Task: estimate the rev-vdW-DF2 in VASP result for D022 Al₃Ti.
Answer: ΔHf -0.4 eV/atom
Experiment gives it a formation enthalpy of -34 kcal/mol.

Q: What does rev-vdW-DF2//r2SCAN+rVV10 give for the removal of one surface atom as SiBr2(g) on Br adsorbed on clean Si(100)-p(2×2) with tilted dimers, 3.4 atoms/nm² (lateral cell area of 1.18 nm²) (remark: not checked against measurements; an upper bound)?
A: The removal energy of the most easily removed site found, with surface species providing any ligands is 4.87 eV.

Task: estimate the LAK on r2SCAN geometries result for a Zn atom (bonded to 4 O; 3.01 Å from the defect) at interstitial H (charge -1; as H on metal; nearest metals Zn at 1.6 Å, In at 1.8 Å, Ga at 2.5 Å, Zn at 3.0 Å and In at 3.2 Å) in melt-quenched amorphous InGaZnO₄ (quench rate 270 K/ps) (remark: such values missed their lab check; a learned potential made the glass; usually not the lowest form at this charge).
Answer: ⁶⁷Zn NMR quadrupolar coupling parameter C_Q 17.3 MHz

Task: estimate the rev-vdW-DF2//r2SCAN+rVV10 result for the reaction Hf(NMe2)4 → C8H23HfN4* + H* (by C-H scission; Hf(NMe2)4 = tetrakis(dimethylamido)hafnium) at a full inhibitor layer of benzenethiol (bound by PhSH → C6H5* + S* + ½ H2; 1.9 per nm²) on clean Ru(0001) (lateral cell area: 1.57 nm²) (remark: not checked against measurements; the inhibitors move aside, over an unknown barrier).
Answer: ΔE‡ relative to the separated reactants 0.58 eV, energy barrier with respect to the adsorbed state 1.33 eV, transition-state energy difference between the inhibited and uninhibited surfaces (inhibited − uninhibited, each at its best site) 3.42 eV and reaction energy before product desorption, relative to the separated reactants -0.21 eV

Q: What does ωB97M-V//ωB97X-D3(BJ) give for the electron-induced dipolar dissociation of gaseous ZrF(OH)₂ into ZrF(OH)⁺ and OH⁻ (remark: not checked against measurements)?
A: The thermodynamic energy threshold E_thr at 0 K is 10.63 eV.

Q: What does ωB97M-V//ωB97X-D3(BJ) give for the gas-phase dissociation 4-NCC6H4NH2⁺ → C7H4N⁺ (SMILES N#Cc1cc[c]cc1) + NH2 (parent molecule: 4-aminobenzonitrile) (remark: not checked against measurements)?
A: The dissociation energy at 0 K is 5.19 eV.

Task: estimate the B3LYP-D4/C-PCM result for the aqueous cleavage of the Si-O bond of Si(OH)2-O in the ring Si(OH)2O(SiH2O)2 (a cluster model of strained SiO2) by HF with H3O⁺ (1 M pre-complexed etchant, +3 explicit H2O, associative route) (remark: this method missed its lab check).
Answer: increase in Gibbs energy at 25 °C across the pair of points setting the barrier in ωB97M-V 62.8 kJ/mol

Q: What does PBE0-D3(BJ)//ωB97X-D3(BJ) give for the homogeneous gas-phase protolytic reaction between Rh(CH₂CHCH₂)₃ and HCl producing Rh(CH₂CHCH₂)₂Cl and CH₃CHCH₂ (remark: the same calculation in ωB97M-V missed its lab check on activation energies)?
A: The enthalpy of the singlet transition state relative to the separated reactants at 298 K is 24.1 kJ/mol.

Task: estimate the vdW-DF2 result for SiH3(NMe2) adsorbed on Ir(111), with a quarter layer of O in fcc hollows (2×2) (molecular adsorption, coverage 0.98 nm⁻²) (remark: not checked against measurements; at best metastable, as a reacted form is lower in r2SCAN+rVV10).
Answer: binding energy to the surface (negative if bound) -0.78 eV

Q: What does transition-state theory with Eckart tunneling on PW6B95-D3(BJ)//ωB97X-D3(BJ) give for the gas-phase insertion SiHCl3 + SiF2 → SiHF2SiCl3 (remark: the same calculation in ωB97M-V missed its lab check on rates; may be far slower at low pressure)?
A: The decadic logarithm of the reaction rate constant in cm³ per molecule per second at 100 °C in the high-pressure limit is -30.0, the decadic logarithm of the reaction rate constant in cm³ per molecule per second at 200 °C in the high-pressure limit is -26.7, the decadic logarithm of the reaction rate constant in cm³ per molecule per second at 300 °C in the high-pressure limit is -24.5 and the decadic logarithm of the reaction rate constant in cm³ per molecule per second at 400 °C in the high-pressure limit is -22.9.

Task: estimate the detailed balance with unit sticking on r2SCAN+rVV10//rev-vdW-DF2 result for SiF₃N(CH₃)₂ adsorbed on tetragonal MoSi₂(110) with mixed Mo/Si termination (remark: the same calculation in rev-vdW-DF2 missed its lab check on binding energies).
Answer: log10(k_des/s⁻¹) at 200 °C 9.9, log10(k_des/s⁻¹) at 300 °C 11.3 and log10(k_des/s⁻¹) at 400 °C 12.3

Q: What does LDA give for polar orthorhombic Hf₀.₅Zr₀.₅O₂ (space group Pca2₁) ((001) film, -3% biaxial strain, Hf₁₆Zr₁₆O₆₄ SQS cell, homogeneous polarization switching via Pbcm with O crossing the cation planes) (remark: not checked against measurements)?
A: The polarization reversal barrier is 111.2 meV per formula unit and the switched charge density along c divided by two (Ps) is 66.2 μC/cm².

Task: estimate the HSE06 on r2SCAN geometries result for an O atom (bonded to 3 Ga; 2.97 Å from the defect) at interstitial H (charge -1; as a hydroxyl; nearest metals Ga at 2.5 Å, In at 2.5 Å, Ga at 2.6 Å, Ga at 3.0 Å and Ga at 3.0 Å) in amorphous In-Ga-Zn oxide (In:Ga:Zn = 2:3:1) (remark: such values missed their lab check; a learned potential made the glass; it may ionize in a larger cell; metals trap two of the electrons, and in HSE06 such forms are almost never as stable as charge +1).
Answer: ¹⁷O QCC (C_Q) 6.28 MHz

Task: estimate the ωB97M-V/SMD//B3LYP-D4 result for the second intermediate in the aqueous cleavage of the Si-O bond of SiH(OSiH3)2-OSiH3 (a cluster model of hydrogen silsesquioxane) by HF (3 further explicit waters, etchant at 1 mol/L, associative path; at this point: adduct).
Answer: Si-O Wiberg bond order (bond to the leaving group) 0.35, IAO partial charge of the central Si 1.68 e, IAO atomic charge on the departing O atom -0.85 e and Wiberg bond index of the newly formed Si–F bond 0.51

Task: estimate the RPBE//PBE0-D3(BJ) result for the gas-phase reaction Al(C2H5)2(EtCp) → Al(cyclo[C(CH2CH2)CHCHCHCH])(C2H5) + C2H6 (remark: not checked against measurements).
Answer: molar enthalpy of reaction at 298 K 17.5 kJ/mol

Task: estimate the r2SCAN+rVV10 result for InMe3 adsorbed on bare NiSi(010), in the setting Pnma, whose b is the shortest axis (molecular adsorption, coverage 0.89 nm⁻²) (remark: partly dissociated, with a bond stretched by over 18%; the thin slab distorts; the surface is metastable, as it has a lower form; at best metastable, as a reacted form is lower in r2SCAN+rVV10).
Answer: shortest bond from adsorbate In to surface Ni 2.67 Å, shortest bond from adsorbate C to surface Ni 2.04 Å, largest Δd(In-C) on adsorption 0.469 Å and largest Δd(C-H) on adsorption 0.015 Å

Task: estimate the ωB97M-V/SMD//B3LYP-D4 result for the first transition state in the aqueous cleavage of the Ga-Sb bond of GaCl2(H2O)-SbH2 (a cluster model of GaSb) by acid hydrolysis with H3O⁺ (3 further explicit waters, etchant at 1 mol/L, hydrolysis; at this point: 2 H transfers).
Answer: Ga-Sb Wiberg bond order (bond to the leaving group) 0.86, IAO partial charge of the central Ga 0.76 e and IAO atomic charge on the departing Sb atom 0.53 e

Q: What does PBEsol give for B1 Lu1 Ni4 (space group P6/mmm)?
A: The a-axis lattice constant is 4.8594 Å and the lattice parameter c is 6.8579 Å.
Experiment gives B1 Lu1 Ni4 (P6/mmm) a = 4.934, c = 6.918 Å (298 K).

Task: estimate the r2SCAN + Boltzmann transport with a constant mean free path result for YCo2B2 (space group I4/mmm) (r2SCAN structure) (remark: this method missed its lab check).
Answer: initial slope dρ_H/dB of the ordinary Hall resistivity for B ∥ a at 295 K (negative if electron-like) 1.88 ×10⁻¹⁰ m³/C, ordinary part of the weak-field Hall coefficient at 295 K for H//c (RH < 0 if electron-like) 2.89 ×10⁻¹⁰ m³/C and direction-averaged initial slope dρ_H/dB of the ordinary Hall resistivity at 295 K (negative if electron-like) 2.21 ×10⁻¹⁰ m³/C

Q: What does LDA give for GaN (wurtzite), Gd content 8.33% of cation sites ((0001) film, +1% epitaxial strain, one Ga₄₄Gd₄N₄₈ SQS supercell, single-domain state) (remark: not checked against measurements)?
A: The stiffness tensor element c11 is 308 GPa, the stiffness tensor element c12 is 125 GPa, the stiffness tensor element c13 is 106 GPa, the stiffness tensor element c33 is 322 GPa and the stiffness tensor element c44 is 87 GPa.

Task: estimate the HSE06 ΔSCF on r2SCAN+rVV10 geometries result for a Hf atom (in Cl2HHfO; bonded to O and 2 Cl, and to 2 O of the surface) of the adsorbed product of the step O-HfCl3* + H2O → O-HfCl2(OH)* + HCl (earlier: HfCl4 binds at O-H and loses Cl as HCl) on α-cristobalite SiO₂ (101) with silanol number αOH = 4.9 nm⁻² (single silanols) (adsorbate coverage of 0.61 per nm²) (remark: not checked against measurements; the product may have lower forms; less sure for a transition metal in a compound).
Answer: Hf 4f7/2 core-level shift with respect to Hf bound to 4 Cl atoms in gaseous HfCl₄ -0.94 eV

Q: What does r2SCAN+rVV10 give for a polar Pca2_1 Hf₀.₅Zr₀.₅O₂(001) slab between the (110) faces of two tungsten electrodes shorted together (8 cation planes thick, ordered alloy, bcc W strained to fit the film, abrupt single-domain model, polarization counted from cubic fluorite, with 1/2 H added for each outermost cation at its top interface, polarized away from the top interface, at the interface that the polarization points away from) (remark: not checked against measurements)?
A: The maximum vertical offset Δz of the film's O from its outermost cations (positive toward the electrode) is 1.44 Å.

Q: What does r²SCAN give for C1 Si1 (space group P6₃mc) (4H polytype, pure shear stress on the (101̄1) plane in the [1̄21̄0] direction)?
A: The E_strain at shear strain γ = 21% is 267.8 meV atom⁻¹, the E_strain at shear strain γ = 24.5% is 352.2 meV atom⁻¹, the E_strain at shear strain γ = 28% is 441.4 meV atom⁻¹, the E_strain at shear strain γ = 31.5% is 532.6 meV atom⁻¹ and the E_strain at shear strain γ = 35% is 622.2 meV atom⁻¹.

Q: What does ωB97M-V//ωB97X-D3(BJ) give for InH⁻ formation through loss of neutral H₂O in DEA to gaseous InH(OH₂) (remark: not checked against measurements)?
A: The thermodynamic energy threshold E_thr at 0 K is 0.01 eV.

Task: estimate the r2SCAN-D4//ωB97X-D3(BJ) result for the gas-phase dissociative electron attachment e⁻ + SiMe2(OH)2 → SiMe2(OH)⁻ + OH (remark: not checked against measurements).
Answer: thermodynamic energy threshold E_thr at 0 K 4.77 eV

Q: What does TASK on r2SCAN+rVV10 geometries give for a metal–ferroelectric–metal stack (P4mm PbZr₀.₅Ti₀.₅O₃ (001) film, RuO₂ (101) electrodes with O termination, short-circuited) (11 cation planes thick, ending in PbO, ordered alloy, rutile RuO2 strained to fit the film, single domain) (remark: the same calculation in HSE06 missed its lab check; the electrode is strained by up to 5.5%; an interface reacted)?
A: The electron barrier Φe at the interface with negative bound polarization charge is 2.32 eV, the electron Schottky barrier height with polarization pointing toward the interface is 1.26 eV, the p-type Schottky barrier with polarisation pointing away from the interface is 1.10 eV and the p-type SBH (polarization into the interface) is 2.16 eV.

Task: estimate the PBEsol result for Ce-substituted polar orthorhombic ZrO₂ (12.5% of cation sites) with plane-by-plane dopant filling of adjacent cation planes normal to the Pca2_1 c axis (stress-free Zr₂₈Ce₄O₆₄ supercell, uniform polarization switching with interchange of the polar and nonpolar layers) (remark: not checked against measurements).
Answer: polarization reversal barrier 14.8 meV per formula unit, energy offset of the reversed-polarization state from the starting state, without dopant migration 0.0 meV per formula unit and switched charge density along c divided by two (Ps) 47.1 μC/cm²

Task: estimate the ωB97X-D3(BJ) result for gaseous MoH(CO)2⁺ (triplet, cation of: dicarbonylhydridomolybdenum) (remark: a ground state's spin is unsure).
Answer: Hirshfeld atomic charge of Mo 0.83 e, Hirshfeld atomic charge of H -0.04 e, Hirshfeld charge q(CO) of each carbonyl ligand 0.11 e, Hirshfeld atomic spin population of molybdenum 1.75, Hirshfeld atomic spin population of hydrogen 0.03 and Hirshfeld spin population on each CO ligand 0.11

Task: estimate the scalar-relativistic PBE0 result for a two-atom system of uncharged Br and Au in free space (lowest-energy state found, classical scattering from the repulsive branch, as a function of c.m. collision energy) (remark: not checked against measurements).
Answer: diffusion cross-section Q⁽¹⁾ at E = 100 eV 4.92 Å², diffusion cross-section Q⁽¹⁾ at E = 300 eV 3.25 Å², diffusion cross-section Q⁽¹⁾ at E = 1000 eV 1.87 Å² and diffusion cross-section Q⁽¹⁾ at E = 3000 eV 1.03 Å²

Q: What does rev-vdW-DF2//r2SCAN+rVV10 give for the reaction [O]* + MoCp2H2 → H* + [O]MoH(C5H5)2 (MoCp2H2 = bis(cyclopentadienyl)dihydridomolybdenum) at a full inhibitor layer of acetic acid (bound by AcOH → C2H3O* + O* + ½ H2; 3.9 per nm²), less one molecule per cell, on clean Mo(110) (lateral cell area: 1.54 nm²) (remark: not checked against measurements; a spectator ligand has slipped on or left its metal; from a constrained structure, not a true saddle)?
A: The ΔE‡ relative to the separated reactants is -0.68 eV and the energy barrier with respect to the adsorbed state is 0.31 eV.

Task: estimate the PBE0-D3(BJ)//ωB97X-D3(BJ) result for the gas-phase ion-pair formation e⁻ + WO2S → WO2⁺ + S⁻ + e⁻ (remark: not checked against measurements).
Answer: thermodynamic energy threshold E_thr at 0 K 11.14 eV

Task: estimate the PBE0-D3(BJ)//ωB97X-D3(BJ) result for the gas-phase dissociative ionization e⁻ + CF3COMe → CF3C(O)CH2 + H⁺ + 2 e⁻ (parent molecule: 1,1,1-trifluoroacetone).
Answer: thermodynamic energy threshold E_thr at 0 K 17.55 eV